Formula, Symmetry, Case, Functional, Remark, Mean density of states in a window of roughly ±0.4 eV centred on E_F [states/eV per atom]
TaW₃Se₄Te₄, P3m1, -, LDA, -, 0.234
ordered Sn₀.₁Ge₀.₉, Cm, "Si-for-Ge substitution (site 8 of 9), on 1 of 27 sublattice sites", GFN1-xTB (tight binding), -, 0.080
C15 SrPt₂, -, "neutral H interstitial defect, supercell size: 24 atoms", PW91, -, 0.540
CaAl₂Si₂, P3̄m1, "Pb-for-Al substitution, on 1 of 12 sublattice sites", PBE, -, 0.157
WMo₃S₄Te₄, Pm, "P-for-S substitution (site 3 of 4), with 25% phosphorus", r2SCAN, "doubtful: the average over energy may be far from the value at the Fermi level itself, and can even change the other way", 0.300
ordered Ge₁.₅Si₁.₅C, R3m, "Ga-for-Si substitution (next to 3 C and 1 Si), on 1 of 12 sublattice sites", PW91, -, 0.083
NbPS, Immm, "neutral S-on-P antisite, supercell size: 30 atoms", PBE, -, 0.537
Nb3CN2, P-6m2, "neutral Nb vacancy (next to 3 C and 3 N), 24-atom cell", PBEsol, -, 0.331